DFT results

double perovskite Y2NiRuO6, calculated at 600 K by r2SCAN+U => phonon thermal conductivity along the a axis 3.0 W/m·K, κph ∥ b 3.6 W/m·K, κL,c 3.3 W/m·K